Calculated properties

organosilicate glass (SiCOH) with one methyl group to three Si (modelled as Si30C10O55H30), reaction Si-CH3 + H2 → Si-H + CH4 of one molecule with one Si-CH3 bond, at the bond with the lowest transition state found / r2SCAN+rVV10 (remark: barely checked against measurements; the glass is a bond-switching model; probably about 0.2 eV too low, to judge by coupled cluster on molecules) / E$_a$ (from the molecule's lowest state next to the bond) 2.54 eV
a-Ta$_2$O$_5$ (4.7 OH/nm²), reaction O-H* + Ru(tmm)(CO)3 → O-Ru(CO)3(tmm·H)* (Ru(tmm)(CO)3 = tricarbonyl(trimethylenemethane)ruthenium), 1.27 nm² periodic slab model / r2SCAN+rVV10 (remark: this method missed its lab check on barriers; a lower path may exist; one patch of a glass that a learned potential made; the slab has a lower form) / surface reaction barrier starting from the adsorbed state 1.22 eV / transition-state level, with the zero of energy at the separated reactants 0.26 eV
clean GaAs(001)-β2(2×4), reaction H2O(g) → OH* + H* (dissociative adsorption) at the two atoms of one dimer (bare As and bare As), topmost dimer, cell area 2.55 nm² / r2SCAN+rVV10 (remark: this method missed its lab check on barriers) / barrier height referenced to the adsorbed state 3.00 eV / ΔE‡ measured from the infinitely separated reactants 2.11 eV / reverse barrier 1.05 eV
adsorbate-free amorphous InGaZnO$_4$, reaction SiH2Cl2 → SiH2Cl* + Cl* (dissociative adsorption), computational cell spanning 1.16 nm^2 / r2SCAN+rVV10 (remark: this method missed its lab check on barriers; a lower path may exist; no saddle was found; one patch of a glass that a learned potential made) / activation barrier (from the start of the path) 0.00 eV
a-SiO$_2$ (4.1 OH/nm²), reaction O-H* + Mo(C6H6)2 → O-Mo(C6H6)(C6H6·H)*, 1.45 nm² periodic slab model / r2SCAN+rVV10 (remark: this method missed its lab check on barriers; a lower path may exist; one patch of a glass that a learned potential made; the slab has a lower form) / surface reaction barrier starting from the adsorbed state 1.08 eV
bare W(110), reaction HfCp(NMe2)3 → C11H22HfN3* + H* (by C-H scission; HfCp(NMe2)3 = (cyclopentadienyl)tris(dimethylamido)hafnium) at a full inhibitor layer of ethanol (bound by EtOH → C2H5O* + ½ H2; 6.7 per nm²), less one molecule per cell,, 1.48 nm² cell / optB88-vdW//r2SCAN+rVV10 (remark: not checked against measurements; its electronic state is in doubt; the inhibitors move aside, over an unknown barrier; the reference layer relaxed to a lower form) / surface reaction barrier starting from the adsorbed state 2.52 eV
(100) crystal plane of beta-phase ZrF$_4$, as a surface, ligand transfer F* + Hacac → acac* + HF, which hands acac to a top Zr atom (originally bonded to 6 F), in-plane supercell area: 1.54 nm2 / HSE06-D3(BJ)//r2SCAN+rVV10 (remark: r2SCAN+rVV10 missed its lab check on barriers) / E(TS) − E(adsorbed state) 0.67 eV / relative energy of the transition state, with the separated reactants as zero -1.07 eV / reverse barrier from the adsorbed products 0.24 eV / highest overall barrier between any state and a later state, with the desorption step counted 0.75 eV
hydroxylated (-111) surface of monoclinic HfO$_2$, bearing 2.3 terminal and 2.3 bridging OH groups per square nanometre, reaction O-H* + HfBr4 → O-HfBr3* + HBr (first ligand exchange), 1.31 nm² simulation cell / ωB97M-V//r2SCAN+rVV10 (remark: r2SCAN+rVV10 missed its lab check on barriers; a lower path may exist; other bonds change too) / barrier height referenced to the adsorbed state 0.90 eV / ΔE‡ measured from the infinitely separated reactants -2.17 eV / reverse barrier from an intermediate 1.19 eV / energetic span δE, max(E$_j$ − E$_i$) with state j after state i, desorption included 1.27 eV